- ordered ScTe₀.₅Se₀.₅ (P4/mmm, #123): DFT-r2SCAN elastic stiffness coefficient c13 22.01 GPa, elastic stiffness coefficient c33 183.5 GPa, elastic stiffness coefficient c44 19.47 GPa, Poisson's ratio (Voigt–Reuss–Hill average) 0.293, speed of sound (longitudinal, polycrystalline) 4.823 km/s, S-wave velocity of the polycrystalline material 2.610 km/s
- V3MoC4 (I4/mmm): DFT-PBEsol compression modulus 337 GPa
- Al₆Cu₂NiPt (P3m1, #156): DFT-r2SCAN lattice parameter along the a axis 4.136 angstrom, lattice parameter c 9.918 angstrom, density 6.134 g/cm³, mean nearest-neighbor separation 2.435 angstrom, minimum first-shell coordination distance d_min of Pt 2.489 angstrom, longest Pt–X distance (X = first-shell neighbor) 2.854 angstrom
- Al₂Co₄CrV (R3̄m, #166): PBEsol+DMFT calculated bandgap energy 0.00 eV